Calculations on the TaAs<sub>2</sub>(0 1 0) surface (C2/m, #12) (5.1 Å film) with PBEsol yield a specific surface energy of 1.94 J m⁻². Calculations on the La<sub>4</sub>YCu<sub>5</sub>(1 1 0) surface (P4/mmm, #123) (5.0 Å film) with r2SCAN+SOC (remark: doubtful: it includes the strain energy of another functional's geometry) yield a specific surface energy of 0.85 J m⁻². With r²SCAN, we obtain for the SmTl<sub>3</sub>(1 1 1) surface (Pm-3m, #221) (5.5 Å film) a specific surface energy of 0.58 J m⁻². Calculations on the (100) surface of CaZnGa3 (I4mm) (4.1 Å film) with PBEsol yield a specific surface energy of 0.94 J m⁻². With r²SCAN, we obtain for the (010) surface of BeZn3SeTe3 (Cm) (8.3 Å film) a specific surface energy of 0.27 J m⁻². Calculations on the Au<sub>2</sub>Cu<sub>2</sub>Sn(1 0 0) surface (P4/mbm, #127) (3.5 Å film) with LDA (remark: doubtful: it includes the strain energy of another functional's geometry) yield a specific surface energy of 1.51 J m⁻². With r²SCAN, we obtain for the Zr<sub>6</sub>MoRh(1 0 0) surface (I4/mmm, #139) (11.6 Å film) a specific surface energy of 1.66 J m⁻². With HSE06, we obtain for the YNiIn(10-10) surface (P-62m, #189) (19.1 Å film) (remark: doubtful: it includes the strain energy of another functional's geometry) a specific surface energy of 1.46 J m⁻². Calculations on the (11-20) surface of CsKCd2P2 (P-3m1) (6.6 Å film) with PBEsol+D3(BJ) (remark: doubtful: it includes the strain energy of another functional's geometry) yield a specific surface energy of 0.69 J m⁻². With vdW-DF3-opt1, we obtain for the Pd<sub>2</sub>AuZn(1 1 0) surface (Fm-3m, #225) (11.0 Å film) (remark: doubtful: it includes the strain energy of another functional's geometry) a specific surface energy of 1.45 J m⁻². Calculations on the (11-20) surface of La2Pt3NiIn2 (P3m1) (9.1 Å film) with PET-OMat-S (machine-learned potential) yield a specific surface energy of 0.92 J m⁻². Calculations on the (100) surface of CdSnWO6 (P42nm) (7.3 Å film) with HISS (remark: doubtful: it includes the strain energy of another functional's geometry) yield a specific surface energy of 0.95 J m⁻². With r²SCAN, we obtain for the LaCoNiP<sub>2</sub>(1 0 0) surface (I-4m2, #119) (7.6 Å film) a specific surface energy of 1.35 J m⁻². With PBEsol, we obtain for the Pb<sub>4</sub>CdS<sub>5</sub>(0 0 1) surface (I4/m, #87) (11.7 Å film) a specific surface energy of 0.21 J m⁻². Calculations on the Sc<sub>4</sub>TiN<sub>4</sub>(1 0 0) surface (I4/m, #87) (7.0 Å film) with WC (remark: doubtful: it includes the strain energy of another functional's geometry) yield a specific surface energy of 2.07 J m⁻². With PBEsol, we obtain for the HfVGa(1 0 0) surface (P4/nmm, #129) (9.2 Å film) a specific surface energy of 2.45 J m⁻². Calculations on the Sc<sub>2</sub>C(10-10) surface (P-3m1, #164) (5.7 Å film) with HSE06 (remark: doubtful: it includes the strain energy of another functional's geometry) yield a specific surface energy of 1.64 J m⁻². Calculations on the (100) surface of LuBiO3 (Pnma) (6.1 Å film) with PBEsol yield a specific surface energy of 0.87 J m⁻². With PET-OMat-S (machine-learned potential), we obtain for the (0 1 0) surface of suredaite (PbSnS<sub>3</sub>) (3.9 Å film) a specific surface energy of 0.10 J m⁻². With HSEsol, we obtain for the (110) surface of Ir3CoSi2 (Pmc21) (3.5 Å film) (remark: doubtful: it includes the strain energy of another functional's geometry) a specific surface energy of 2.66 J m⁻². With LDA, we obtain for the Li<sub>2</sub>BrI(1 1 0) surface (I-42d, #122) (6.4 Å film) (remark: doubtful: it includes the strain energy of another functional's geometry) a specific surface energy of 0.23 J m⁻². With PBEsol, we obtain for the (10-10) surface of Sc4AgIn2Ga (R-3m) (4.2 Å film) a specific surface energy of 1.34 J m⁻². With PBEsol, we obtain for the (100) surface of ScAu8Ag2 (C2/m) (21.4 Å film) a specific surface energy of 1.18 J m⁻². Calculations on the (100) Sr2FeMoO6 surface (I4/m) (11.0 Å slab) with MACE-MPA-0 (machine-learned potential) yield a specific surface energy of 0.88 J m⁻². With HISS, we obtain for the (10-10) surface of ScAu2Zn2Ga (P-3m1) (11.6 Å film) (remark: doubtful: it includes the strain energy of another functional's geometry) a specific surface energy of 1.11 J m⁻². Calculations on the Mg<sub>2</sub>CdZnO<sub>4</sub>(11-20) surface (P3m1, #156) (8.3 Å film) with r²SCAN yield a specific surface energy of 1.15 J m⁻². With LDA, we obtain for the Mn<sub>3</sub>Ni(1 0 0) surface (I4/mmm, #139) (8.7 Å film) (remark: doubtful: it includes the strain energy of another functional's geometry) a specific surface energy of 3.59 J m⁻². With r²SCAN, we obtain for the La<sub>2</sub>YRhPd<sub>2</sub>Sn<sub>3</sub>(0 1 0) surface (Amm2, #38) (13.1 Å film) a specific surface energy of 1.13 J m⁻². With PBEsol, we obtain for the TaNbMo<sub>2</sub>(1 0 0) surface (Cmm2, #35) (9.5 Å film) a specific surface energy of 3.37 J m⁻². Calculations on the (101) surface of V2MoAu (P4/nmm) (9.0 Å film) with r²SCAN yield a specific surface energy of 2.55 J m⁻². Calculations on the (110) surface of Ta5Nb3 (P4/mmm) (11.6 Å film) with HSE06 (remark: doubtful: it includes the strain energy of another functional's geometry) yield a specific surface energy of 2.47 J m⁻². Calculations on the TaV<sub>2</sub>Ru(1 1 0) surface (F-43m, #216) (4.3 Å film) with r2SCAN+SOC (remark: doubtful: it includes the strain energy of another functional's geometry) yield a specific surface energy of 2.74 J m⁻².